Calculated properties

Within PBEsol ΔSCF on r2SCAN+rVV10 geometries, a surface Hf atom (bonded to 6 O, and to O of the adsorbate; 1.6 Å below the adsorbate-free surface's top heavy atom) beside the adsorbed product of the step Ru(dmbd)(CO)3 → Ru(dmbd)(CO)2* + CO (dmbd = 2,3-dimethylbutadiene) on (-111)-oriented monoclinic HfO$_2$ after surface hydroxylation (2.3 × 10¹⁴ terminal and 2.3 × 10¹⁴ bridging OH groups/cm²) (coverage 0.76 per nm²) (remark: its lab check passed, but had no case like this; the product may have lower forms; less sure for a transition metal in a compound) is found to have a core-level Hf 4f7/2 binding-energy shift (relative to the substrate's own line) of 0.27 eV.